Calculated properties

BEEF-vdW predicts that CaPd₂AgZn₂ (P3̄m1, trigonal) has an E_f of -0.45 eV per atom.